DFT results

We ran r2SCAN on SrAg₆F₈ in R-3 (remark: doubtful: it relaxed to a cell whose proportions differ from the given one's by over 8%) and found that its me* is 0.61 m_e. When Li2SrTe2 in P-3m1 is calculated with mBEEF, the me* is 0.62 m_e. When InAl4P3Sb2 in R3m is calculated with AK13, the me* is 0.29 m_e. We ran MS0 on Rb₂CN₂ in C2/m and found that its me* is 0.60 m_e.